Calculated properties

r²SCAN+U run on BaNi2Sn2O7 (space group I4/mmm) finished: slope of ω(P) for the highest-energy phonon = 8.2 cm-1/GPa, Gruneisen parameter of the highest phonon mode = 1.84, minimum of −∂ln ωi/∂ln V over modes with ωi ≥ 50 cm-1 = 0.4, incompressibility = 165 GPa
r²SCAN + spin-orbit coupling run on Li4(OH)3Br (space group #11), p-type conduction (remark: The holes are so heavy that they may hop rather than move in bands, which the calculation assumes) finished: maximum PF/τ at 300 K = 5.6 ×10¹⁰ W/(m K² s), maximum PF/τ at 600 K = 7.5 ×10¹⁰ W/(m K² s), maximum PF/τ at 900 K = 7.8 ×10¹⁰ W/(m K² s)
r²SCAN + spin-orbit coupling run on V2Mo2O11 (space group R-3m) (remark: The undoped crystal's own electrons and holes change the coefficient by 10 μV/K or more up to 10¹⁸ per cm³ at 600 K and up to 10¹⁹ at 900 K, and the second set's often at heavier doping and lower temperature too. Those values, of which some even have their sign reversed, hang on the gap, and on giving electrons and holes the same relaxation time. r2SCAN usually makes a gap too narrow. HSE06 gives these bands a gap of 1.74 eV) finished: undoped Seebeck coefficient α at 600 K (scattering rate ∝ DOS) = -761 uV/K, undoped Seebeck coefficient α at 900 K (scattering rate ∝ DOS) = -516 uV/K
r²SCAN run on Ag2Zr(PO4)2 (space group #147) (remark: has imaginary modes; without LO-TO splitting) finished: top zone-centre optical mode = 1208 cm⁻¹
r²SCAN run on Ca6PtO8 (space group #225) finished: formation enthalpy = -2.76 eV/atom
r²SCAN+rVV10 run on C16H12FeN6S4 (space group #14) finished: vibrational free energy at 50 K = 182 meV per atom, vibrational free energy at 100 K = 180 meV per atom, vibrational free energy at 200 K = 172 meV per atom, vibrational free energy at 298 K = 160 meV per atom, vibrational free energy at 600 K = 100 meV per atom, vibrational free energy at 1000 K = -19 meV per atom
r²SCAN + spin-orbit coupling run on SrCaSn2O6 (space group #31), p-type conduction finished: Seebeck coefficient at 300 K and a carrier concentration of 1e+18 cm⁻³ = 693 uV/K, Seebeck coefficient at 300 K and a carrier concentration of 1e+19 cm⁻³ = 495 uV/K, Seebeck coefficient at 300 K and a carrier concentration of 1e+20 cm⁻³ = 300 uV/K, Seebeck coefficient at 300 K and a carrier concentration of 1e+21 cm⁻³ = 131 uV/K
HSE06 + spin-orbit coupling run on palladium selenate (space group #15), p-type conduction finished: Seebeck coefficient at 600 K and a carrier concentration of 1e+18 cm⁻³ = 795 uV/K, Seebeck coefficient at 600 K and a carrier concentration of 1e+19 cm⁻³ = 597 uV/K, Seebeck coefficient at 600 K and a carrier concentration of 1e+20 cm⁻³ = 399 uV/K, Seebeck coefficient at 600 K and a carrier concentration of 1e+21 cm⁻³ = 202 uV/K